Calculated properties

Sr<sub>2</sub>HoOsO<sub>6</sub> [I4/m]
functional: DFT-r2SCAN
density: 7.59 g/cc
energy relative to competing phases: 8 meV/atom